Computed values

Task: estimate the r2SCAN meta-GGA result for an O atom (bonded to 2 In and 1 Ga at 1.83 to 2.22 Å) in amorphous InGaZnO4 of low density (4.75 g/cm³) (defect-free, quenched sample 7) (remark: such values missed their lab check; a learned potential made the glass; the sign means little, as η is near 1).
Answer: quadrupole coupling C_Q of ¹⁷O 3.06 MHz and field-gradient asymmetry η 0.99